We ran DFT (r2SCAN) on SnIrLa₄ [P2₁/m] and found that its bare plasma frequency ωpl is 1.56 eV, its rms band velocity at the Fermi level is 2.13 ×10⁵ m/s, its product of electrical resistivity ρ and carrier mean free path λ is 46.6 ×10⁻¹⁶ Ω m², its plasma frequency along the direction where it is lowest is 1.45 eV, its maximum plasma energy ħω_p is 1.76 eV and its ρλ along the most favorable axis is 38.2 ×10⁻¹⁶ Ω m².
When SrPd2In2 [P4/nmm] is calculated with DFT (r2SCAN), the bare plasma frequency ωpl is 4.90 eV, the rms band velocity at the Fermi level is 6.77 ×10⁵ m/s, the product of electrical resistivity ρ and carrier mean free path λ is 14.5 ×10⁻¹⁶ Ω m², the plasma frequency along the direction where it is lowest is 3.55 eV, the maximum plasma energy ħω_p is 5.45 eV and the ρλ along the most favorable axis is 11.5 ×10⁻¹⁶ Ω m².
When Fe₆TaHf₅ [Cmmm] is calculated with DFT (r2SCAN), the bare plasma frequency ωpl is 3.82 eV, the rms band velocity at the Fermi level is 4.98 ×10⁵ m/s, the product of electrical resistivity ρ and carrier mean free path λ is 17.3 ×10⁻¹⁶ Ω m², the plasma frequency along the direction where it is lowest is 3.10 eV, the maximum plasma energy ħω_p is 4.19 eV and the ρλ along the most favorable axis is 14.3 ×10⁻¹⁶ Ω m².
We ran DFT (r2SCAN) on CrPt6Cu5 [Immm] and found that its bare plasma frequency ωpl is 3.35 eV, its rms band velocity at the Fermi level is 3.14 ×10⁵ m/s, its product of electrical resistivity ρ and carrier mean free path λ is 16.2 ×10⁻¹⁶ Ω m², its plasma frequency along the direction where it is lowest is 3.16 eV, its maximum plasma energy ħω_p is 3.69 eV and its ρλ along the most favorable axis is 13.3 ×10⁻¹⁶ Ω m².